Computed values

We ran GGA-PBE on CdMn2S4 (space group Fd-3m) (remark: not the ground state) and found that its DOS near EF (about ±0.4 eV) is 0.522 states/eV per atom, its spin polarization around the Fermi energy is 64.46 % and its maximum local spin moment is 3.745 μB.